Within r2SCAN+rVV10, Cs$_3$In$_2$H$_4$ (C2/c, No. 15) is found to have an electrons per atom (filled shells, Cs 5p) of 6.0, a band centre from the Fermi level (filled shells, Cs 5p) of -10.12 eV, an electrons per atom (filled shells, In 5s) of 1.3, a band centre from the Fermi level (filled shells, In 5s) of -5.33 eV, an electrons per atom (filled shells, In 5p) of 2.2 and a band centre from the Fermi level (filled shells, In 5p) of -2.31 eV.
Within DFT-r2SCAN, Ca$_2$CuAuAs$_2$ (P-6m2, No. 187) is found to have a states at the Fermi level of 0.021 per eV per atom.